ZnNiBi2 [P-3m1] by MACE-MPA-0 (machine-learned potential) -> enthalpy of formation 0.0 eV per atom
Zn$_2$AsH [#123] by DFT (PBEsol) -> enthalpy of formation 0.1 eV per atom
In$_3$Ga$_4$As$_7$ [#160] by DFT (PBEsol) -> enthalpy of formation -0.2 eV per atom
In$_3$Ga$_2$AlP$_6$ [#8] by r2SCAN meta-GGA (remark: doubtful: it includes the strain energy of another functional's geometry) -> enthalpy of formation -0.5 eV per atom
P$_2$WO$_8$ [#58] by DFT-LDA (remark: doubtful: it includes the strain energy of another functional's geometry) -> enthalpy of formation -2.4 eV per atom
GaB$_6$As$_5$Sb$_2$ [#160] by revPBE+D3(BJ) -> enthalpy of formation 0.2 eV per atom
MnVS$_4$ [#65] by DFT (PBE) (remark: doubtful) -> enthalpy of formation -0.6 eV per atom
La$_3$Al [#221] by optB88-vdW -> enthalpy of formation -0.2 eV per atom
Mg$_2$MnIr$_5$B$_2$ [#127] by DFT (PBE) -> enthalpy of formation -0.4 eV per atom
Mo$_2$AgTe$_4$ [#227] by revTPSS (remark: doubtful: it includes the strain energy of another functional's geometry) -> enthalpy of formation 0.2 eV per atom
Ti4Al3C6 [P63/mmc] by DFT (PBEsol) -> enthalpy of formation -0.6 eV per atom
Sr2ZrTiO6 [I4/m] by BLYP -> enthalpy of formation -3.3 eV per atom